Calculated properties

| Crystal | Symmetry | Case | Functional | Theoretical lowest direct bandgap [eV] |
|---|---|---|---|---|
| MoSe6W2 | P-6m2 | (0001) biaxial strain, ε = -1.5% | evGW0@r2SCAN | 2.223 |